Computed values

Eu2YbTaO6 in No. 12 was studied in DFT-r2SCAN, where its V_zz(Eu) equals -13.7 ×10²¹ V/m², its (V_xx − V_yy)/V_zz at the Eu site equals 0.62, its magnitude of the Eu quadrupole coupling constant equals 299 MHz, its highest-frequency Eu NQR line equals 84.1 MHz, its V_zz(Ta) equals -4.86 ×10²¹ V/m² and its (V_xx − V_yy)/V_zz at the Ta site equals 0.53.
Within r2SCAN+U, VB2O4 in No. 15 is found to have a V 3d PDOS per atom integrated over occupied states of 3.5, a vanadium 3d band centre (filled states only, valence band top at zero) of -0.90 eV, a B 2p PDOS per atom integrated over occupied states of 1.0, a boron 2p band centre (filled states only, valence band top at zero) of -8.12 eV, an O 2p PDOS per atom integrated over occupied states of 4.9 and an oxygen 2p band centre (filled states only, valence band top at zero) of -6.10 eV.
Within r2SCAN+rVV10, KTlCu2Cl4 in No. 23 is found to have an energy spacing of the two uppermost valence bands of 0.46 eV.
Within DFT-r2SCAN, Mg5Rh2Au in No. 55 is found to have a Rh 4d PDOS per atom integrated over occupied states of 9.0, a band center ε_4d − E_F of occupied Rh states of -1.98 eV, an Au 5d PDOS per atom integrated over occupied states of 9.8 and a band center ε_5d − E_F of occupied Au states of -5.51 eV.
Within r2SCAN+rVV10, InSnSb in P3m1 is found to have a spectral extent of optical hyperbolicity of 0.00 eV and a mean imaginary dielectric constant ε₂ due to interband transitions at wavelengths of 800 to 2500 nm of 69.
K2NaPuCl6 in No. 14 was studied in r2SCAN+U, where its magnetisation μ_0M equals 0.20 T.
C4H4CuO6 in No. 18 was studied in DFT-HSE06, where its largest absolute integrated magnetization in any Cu atomic sphere equals 0.78 μ_B.
Within DFT-r2SCAN, K2VS2F in No. 164 is found to have a F 2p PDOS per atom integrated over occupied states of 5.8 and a fluorine 2p band centre (filled states only, valence band top at zero) of -4.94 eV.
Y4CoAt5 in No. 12 was studied in r2SCAN+rVV10, where its ⟨V_Bader⟩(Y) equals 18.2 Å3, its ⟨V_Bader⟩(Co) equals 33.2 Å3 and its ⟨V_Bader⟩(At) equals 48.3 Å3.
K2CaMgH6 in No. 225 was studied in r2SCAN+SOC, where its spin splitting of the valence band equals 0.00 meV, its valence-band spin-splitting coefficient α equals 0.00 eV Å, its spin-splitting energy ΔE (CB) equals 0.00 meV and its spin-splitting parameter α of the conduction band equals 0.00 eV Å.
Cs2GaTiI6 in No. 71 was studied in r2SCAN+U+rVV10 shifted to the HSE06 gap, where its refractive index at 589 nm for light polarized along a equals 2.67, its n (E ∥ b, λ = 589 nm) equals 2.63 and its refractive index along the c axis at 589 nm equals 2.72.
Within DFT-r2SCAN, Y3MgCu8 in R3m is found to have a 450 nm reflectance of 49 %, a 550 nm reflectance of 57 %, a 633 nm reflectance of 61 % and a 650 nm reflectance of 62 %.